Relaxed structures from a DFT study of a free-standing (011) film of 5 cation layers cut from polar orthorhombic (Pmn21) HfO2; indexed on a 3.4 × 5.1 × 3.8 Å cell, 1×2 cell, with 1 × (O²⁻ added on the positive face and O²⁻ taken off on the negative face) per 87 Å² cell

They can include metastable forms, forms that only their symmetry keeps from distorting, and reference structures, such as a clean host or a free molecule. Many lattices were held, and may come from another functional. Learned potentials proposed many of the starting structures, and made any amorphous part.

A film (40 Hf and 80 O atoms), relaxed in r2SCAN+rVV10:
120
Lattice="6.8114 0 0 6.8114 12.7551 0 0 0 28.6" pbc="T T F"
O 5.12 4.493 7.001
O 8.49 4.489 7.002
O 6.803 0.285 7.221
O 3.396 0.199 7.255
O 10.212 6.947 7.258
O 6.805 7.69 7.311
O 8.401 10.171 7.561
O 12.02 10.17 7.563
Hf 3.4 4.843 7.937
O 3.399 2.621 7.971
O 6.803 2.616 8.049
Hf 6.805 4.695 8.027
Hf 1.724 1.404 8.051
Hf 5.072 1.405 8.052
Hf 5.013 7.912 8.121
Hf 8.597 7.915 8.118
Hf 10.209 11.09 8.224
Hf 6.804 11.262 8.16
O 10.213 8.995 8.762
O 5.215 6.056 8.997
O 8.397 6.054 8.993
O 8.517 12.364 9.058
O 11.898 12.365 9.055
O 1.696 2.064 10.022
O 5.099 2.059 10.026
O 3.404 4.42 10.076
O 5.257 8.409 10.147
O 8.342 8.436 10.128
O 6.801 4.389 10.158
O 6.796 10.787 10.23
O 10.208 10.886 10.29
Hf 5.115 5.625 11.02
Hf 8.501 5.607 11.011
Hf 10.205 8.906 11.038
Hf 6.804 2.535 11.128
Hf 3.397 2.562 11.117
O 10.196 6.793 11.133
Hf 8.508 11.99 11.129
Hf 11.904 11.986 11.12
O 3.391 0.443 11.246
O 6.802 0.399 11.254
Hf 6.803 8.919 11.288
O 6.827 6.709 11.395
O 5.086 3.736 11.996
O 8.522 3.735 11.989
O 8.545 10.118 12.063
O 11.865 10.111 12.065
O 3.389 2.216 13.208
O 6.805 2.196 13.191
O 8.564 6.071 13.224
O 5.057 6.184 13.154
O 10.195 8.549 13.239
O 8.53 12.551 13.178
O 11.873 12.577 13.154
O 6.819 8.56 13.3
Hf 5.107 3.366 14.091
Hf 8.521 3.463 14.1
Hf 8.492 9.744 14.149
O 6.775 10.932 14.148
Hf 3.399 0.335 14.173
Hf 6.783 0.288 14.169
Hf 6.805 6.636 14.193
Hf 10.228 6.679 14.238
Hf 11.906 9.741 14.153
O 6.761 4.516 14.311
O 3.462 4.495 14.382
O 10.211 10.877 14.464
O 1.675 1.556 15.015
O 5.099 1.55 15.057
O 5.167 7.895 15.079
O 8.461 7.867 15.086
O 3.41 0.031 16.221
O 6.74 -0.001 16.228
O 8.514 3.98 16.196
O 8.333 10.386 16.178
O 3.49 6.286 16.304
O 6.785 6.338 16.304
O 12.019 10.32 16.254
O 5.139 3.74 16.398
Hf 1.708 1.121 17.006
O 10.197 8.688 16.967
Hf 10.155 10.806 17.023
Hf 5.121 1.325 17.189
Hf 5.113 7.558 17.173
Hf 8.533 7.569 17.167
Hf 3.408 4.409 17.291
Hf 6.848 4.417 17.362
Hf 6.752 10.927 17.407
O 3.264 2.291 17.538
O 6.987 2.29 17.506
O 6.893 8.692 17.665
O 8.535 5.666 18.03
O 8.393 12.173 18.097
O 11.854 12.216 18.148
O 5.154 5.666 18.185
O 9.753 10.275 18.894
O 4.904 8.163 19.119
O 5.216 1.905 19.204
O 8.739 7.74 19.35
O 6.987 4.208 19.446
O 3.346 4.266 19.416
O 6.662 10.708 19.476
O 3.102 0.554 20.019
Hf 8.613 5.791 20.036
Hf 8.681 11.624 20.129
Hf 5.128 5.506 20.243
Hf 6.787 8.734 20.195
Hf 11.907 12.477 20.24
O 0.328 0.331 20.507
Hf 10.372 8.995 20.474
Hf 3.585 2.449 20.589
Hf 6.663 2.399 20.676
O 6.824 6.568 20.704
O 3.496 6.461 20.956
O 10.664 11.08 20.977
O 8.426 9.692 21.097
O 1.738 2.846 21.256
O 5.163 3.796 21.28
O 5.331 8.917 21.455
O 5.037 1.321 21.599
